{"formula": "BaInSb", "sg": "Pnma", "case": "Ge substituting for Sb, 1 in 8", "xc": "PBEsol", "ΔE_sub [eV]": 0.79}
{"formula": "La2Ni2Ga", "sg": "C2/c", "case": "Zn_Ga, 1 out of 6", "xc": "BEEF-vdW", "remark": "doubtful: it includes the strain energy of another functional's geometry", "ΔE_sub [eV]": 0.57}
{"formula": "LaPdPb", "sg": "P31m", "case": "In_Pb, 1 out of 9", "xc": "r2SCAN", "ΔE_sub [eV]": -0.17}
{"formula": "tetradymite-type Sb2SeTe2", "sg": "R-3m", "case": "Lu substituting for Sb, 1 in 14", "xc": "r2SCAN+D3(BJ)", "ΔE_sub [eV]": -3.93}